Calculated properties

O_i in a-In-Ga-Zn-O (In:Ga:Zn = 2:1:3), at a site where it rests at charge 0 as a peroxide ion, with O bonded to In at 2.16 Å, In at 2.25 Å, In at 2.29 Å, and O bonded to Zn at 2.07 Å, Zn at 2.10 Å
functional: r²SCAN
remark: a learned potential made the glass; not checked against measurements, and a related check on crystals missed; one site in one model; includes a lasting rearrangement of the glass
transition level above valence band (0/-2): 0.49 eV